Calculated properties

When the tin tungsten oxide Sn₇WO₁₆ (Immm, #71) is calculated with PBEsol, the calculated band gap is 0.0 eV.

We ran HSE06 on Y₂CdS₄ thiospinel and found that its calculated band gap is 2.1 eV.

We ran r2SCAN on YScAl intermetallic (P6₃/mmc, #194) and found that its calculated band gap is 0.0 eV.

When In₃AsS₂ (Immm, #71) is calculated with r2SCANh, the calculated band gap is 0.0 eV.